{"compound": "orthorhombic Ni2PtCo3Fe2", "space_group": "No. 47", "method": "CHGNet 0.3.0 (machine-learned potential)", "atomic volume [A^3/atom]": 11.6}